Simulation summary

* Bi2AlSe4Br (space group C2/m): strained cells' stresses (r²SCAN+rVV10) P-wave modulus M as provided to AMSET 62 GPa
* double perovskite Sr2InOsO6: HSE theoretical E_g 2.50 eV